Simulation summary

DFT (r2SCAN) predicts that a W-on-Al substitution (W_{Al}) in YAl3N4 in Cm (atomically ordered alloy, substitution at the 2a Wyckoff site, 4 neighbouring N atoms, average site–N distance 1.96 Å) (remark: this charge state isn't settled) has a tungsten Bader net charge at a total defect charge of +1 of 1.78 e. r2SCAN + Landauer transport gives the (321) twin boundary in θ-CuAl2 (remark: this method missed its lab check on pure metals' clean boundaries; may include another fault beside the boundary) a RA product of 1.16 fΩ m², a R̄ of 52.0 % and a Landauer conductance divided by cross-sectional area of 0.4482 ×10¹⁵ S/m². RPBE on rescaled r2SCAN geometries gives a freestanding 1.17-nm-thick (001)-oriented thin film of MoSi2 in I4/mmm (conduction along [110] at 300 K, slab of 9 atomic layers cleaved to leave Si 1.29 Å above the underlying Mo plane on each face, ordered array of 9.7 H adatoms per nm² on the upper face) (remark: not checked against measurements) a ballistic conductance normalised to width of 5.68 G₀/nm, a ballistic Landauer conductance per cross-sectional area G/A of 0.372 ×10¹⁵ S/m², a per-area ballistic conductance ratio (G/A)/(G/A)_bulk of 3.21, a conductivity relative to bulk at the same constant relaxation time of 2.06 and a ballistic conductance relative to the clean film along the same crystal direction of 1.51. BEEF-vdW on rev-vdW-DF2 geometries gives an ordered monolayer of the thiol C2H6S (R-SH → RS* + ½ H2, R = ethyl) on bare Au(111) surface (remark: this kind of calculation missed its lab check; without the metal adatoms that real thiolates bind; without the herringbone reconstruction) a surface density that minimises the energy per adsorbed molecule (3.92, 4.58 and 5.49 compared) of 4.58 molecules/nm². rev-vdW-DF2 predicts that the surface reaction N(CH3)3_ads → CH3N(CH2)CH3_ads + H_ads on NiAl(110), Al/Ni termination (remark: this method missed its lab check) has a reaction barrier measured from the adsorbed reactant of 1.29 eV and a transition-state energy relative to the gas-phase reactant of 0.28 eV. DFT (LDA) predicts that ZrO2:Y (monoclinic P21/c, Y = 12.5% of cations, compensating V_O = 3.12% of O sites, adjacent cation planes ⊥ polar-phase b filled sequentially with Y) (fully relaxed Zr28Y4O62 supercell) has a shortest lattice parameter of the pseudocubic cell of 5.135 Å, an intermediate pseudocubic lattice parameter of 5.196 Å and a length of the longest pseudocubic cell edge of 5.255 Å. r2SCAN-D4/SMD//B3LYP-D4 predicts that H2SO4(aq) + Ga(OH)2(AsH2)(H2O)(aq) → S(O)2(OH)(OGa(OH)2(H2O))(aq) + AsH3(aq) (undissociated species, c = 1 mol/L, pure H2O as implicit solvent only) (remark: checked against only a few measurements) has a free-energy change ΔG from reactants to products at 25 °C of -57.8 kJ/mol. RPBE on r2SCAN geometries predicts that a Nb-on-Sc substitution (Nb_{Sc}) in Al3Sc in Pm-3m (remark: not checked against measurements) has a dissolution energy of Nb with elemental bulk Nb and Sc as reference states of 0.63 eV. B2GP-PLYP-D3(BJ)//ωB97X-D3(BJ) gives the ionizing electron–Rh(CO)2 collision producing Rh(CO) + CO⁺ + 2e in the gas phase (remark: not checked against measurements) a 0 K thermochemical threshold energy of 15.64 eV. r2SCAN + Boltzmann transport with a constant mean free path predicts that Zr2Cu in C2/m (r2SCAN-optimized geometry with lattice parameters b < c < a) (remark: not checked against measurements) has a relative resistivity change in a transverse magnetic field (orbital effect, averaged over three axes, B times mean free path of 100 T nm) of 1.9 %, a relative resistivity change in a transverse magnetic field (orbital effect, averaged over three axes, B times mean free path of 1000 T nm) of 50 %, an orbital Δρ∥/ρ0 averaged over three axes at Bℓ = 100 T·nm of 1.2 % and an orbital Δρ∥/ρ0 averaged over three axes at Bℓ = 1000 T·nm of 27 %. PBEsol ΔSCF on HSE06 geometries gives a Si atom (bonded to 4 O at 1.61 to 1.62 Å; 3.6 Å from the defect's centre; 3.3 Å into the amorphous SiO2 from the interface) at interstitial C (charge 0; 4.7 Å into the amorphous SiO2 from the interface) in a stack of SiO2/4H-SiC(11-20) (remark: atoms' shifts narrowly missed their lab check; one small model of the interface; the frozen core made Si's shifts 12% too large in test molecules) a change in the same atom's Si 2p binding energy on introducing the defect of 0.06 eV, a Si 2p ΔBE, initial-state part (with defect minus without, same atom) of 0.10 eV and a final-state (screening) contribution to the Si 2p binding energy shift relative to the same atom in the defect-free structure of -0.04 eV. hybrid DFT (HSE06) predicts that interstitial O in a stack of monoclinic HfO2(001) sandwiched between TiN(111) electrodes (d = 1.3 Å from the electrode's outermost plane, interface 2, 6.3×10¹³ cm^-2) (remark: one site in one model; not checked against measurements) has an E_form (EF = electrode Fermi level, μ referenced to molecular O2) of -5.34 eV. PBEsol + a Boltzmann size-effect model gives tetragonal W5Si3 (monocrystalline, zero surface specularity, mean over crystallographic orientations) (remark: not checked against measurements; its bulk resistivity comes from a calculation that missed its lab check) a line resistivity at 295 K (5 nm CD, aspect ratio 1) of 79.4 μΩ-cm, a line resistivity at 295 K (10 nm CD, aspect ratio 1) of 63.9 μΩ-cm, a line resistivity at 295 K (20 nm CD, aspect ratio 1) of 56.5 μΩ-cm and a line resistivity at 295 K (50 nm CD, aspect ratio 1) of 52.3 μΩ-cm. DFT (PBEsol) gives polar o-Hf0.5Zr0.5O2 with 6.25% of the cations replaced by Ti ((001) film, equibiaxial strain -2%, one SQS realization, cell contents Hf15Zr15Ti2O64) (remark: not checked against measurements) a lattice constant a of 5.129 Å, a b-axis lattice parameter of 4.914 Å and a c of 5.109 Å. PBEsol ΔSCF on r2SCAN+rVV10 geometries gives a Si atom (bonded to 2 H, and to N of the surface) of intact adsorbed SiH2 on β-Si3N4(0001) slab terminated by 6.0 NH2 and 6.0 NH per square nanometer of surface (0.67 nm⁻² coverage) (remark: not checked against measurements) a Si 2p3/2 XPS peak shift in binding energy, referenced to Si with 2 bonded H neighbours in SiH2 vapour of -5.12 eV. DFT (r2SCAN) predicts that an O atom (bonded to 1 In, 1 Ga and 1 Zn; 2.53 Å from the defect) at an O vacancy holding one H (charge -1; as H on metal; the missing O was bonded to 2 In and 1 Zn; nearest metals In at 2.0 Å, Zn at 2.3 Å, In at 2.5 Å, Ga at 2.8 Å and Ga at 3.4 Å) in amorphous InGaZnO_x (In/Ga/Zn molar ratio 3/2/1) (remark: such values missed their lab check; a learned potential made the glass; it may ionize in a larger cell; metals trap two of the electrons, and in HSE06 such forms are almost never as stable as charge +1) has a nuclear quadrupole coupling constant C_Q of ¹⁷O of 5.43 MHz and an electric field gradient asymmetry parameter of 0.14. DFT (r2SCAN) gives a native Al interstitial (Al_{i}) in Al3Zr in Pm-3m (remark: not checked against measurements) an effective formation energy at 300 °C and exact stoichiometry of 3.38 eV. HSE06 on r2SCAN geometries predicts that a Zn atom (bonded to 4 O; 3.92 Å from the defect) at interstitial H (charge -1; as a hydroxyl; nearest metals Zn at 2.4 Å, In at 2.5 Å, In at 2.6 Å, In at 2.9 Å and In at 3.1 Å) in amorphous In-Ga-Zn oxide (In:Ga:Zn = 5:1:3) (remark: such values missed their lab check; a learned potential made the glass; it may ionize in a larger cell; metals trap two of the electrons, and in HSE06 such forms are almost never as stable as charge +1; includes a lasting rearrangement of the glass) has a QCC C_Q for Zn-67 of 24.4 MHz. PBE0-D3(BJ)/SMD//B3LYP-D4 with no outer waters gives the aqueous conversion of [MoO3(C2H3O2)]⁻ (tetrahedral, singlet, ligand bound by 1 carboxyl O) to [MoO3(C2H3O2)(H2O)]⁻ (octahedral, singlet, ligand bound by 2 carboxyl O) (balanced by liquid water; ligand, in any protonation state: acetate) (remark: not checked against measurements) a standard ΔG at 25 °C of 16.0 kJ/mol. a collision-limit estimate on CCSD(T)//PBE0-D3(BJ) predicts that the gas-phase reaction GeH3(tBu) → GeH3 + tBu (remark: not checked against measurements) has an upper-limit estimate of log10(k∞ / s⁻¹) at T = 200 °C of -13.3, an upper-limit estimate of log10(k∞ / s⁻¹) at T = 300 °C of -7.6 and an upper-limit estimate of log10(k∞ / s⁻¹) at T = 400 °C of -3.6. scalar-relativistic PBE0 gives a two-atom system of uncharged C and I in free space (most stable electronic state found, E = 0 for the dissociated atoms) (remark: not checked against measurements) an E_int at R = 0.2 Å of 6047.4 eV, an E_int at R = 0.25 Å of 3756.9 eV, an E_int at R = 0.3 Å of 2473.9 eV, an E_int at R = 0.35 Å of 1721.6 eV, an E_int at R = 0.4 Å of 1248.6 eV and an E_int at R = 0.45 Å of 925.9 eV. B2GP-PLYP-D3(BJ)//ωB97X-D3(BJ) gives the gas-phase dissociative ionization e⁻ + HfCl3Br → HfCl3⁺ + Br + 2 e⁻ (remark: not checked against measurements) a 0 K thermochemical threshold energy of 12.36 eV. r2SCAN ΔSCF on r2SCAN+rVV10 geometries gives amorphous HfO2 with 6.7 F atoms/nm² (remark: its lab check passed, but had no case like this; one small patch, and a learned potential made the glass; the surface is metastable, as it has a lower form) an EB(O 1s) (interior site ~7 Å deep, E_vac = 0, calibrated to one experimental line) of 535.63 eV. LAK on r2SCAN geometries predicts that an O atom (bonded to 2 In, 1 Ga and 1 Zn; 3.90 Å from the defect) at an O vacancy holding one H (charge -1; as H on metal; the missing O was bonded to 2 In and 1 Ga; nearest metals In at 1.9 Å, In at 2.1 Å, Ga at 2.9 Å, In at 3.1 Å and Ga at 3.2 Å) in amorphous InGaZnO_x (In/Ga/Zn molar ratio 4/2/3) (remark: such values missed their lab check; a learned potential made the glass; it may ionize in a larger cell; metals trap two of the electrons, and in HSE06 such forms are almost never as stable as charge +1; includes a lasting rearrangement of the glass) has a nuclear quadrupole coupling constant C_Q of ¹⁷O of 2.27 MHz.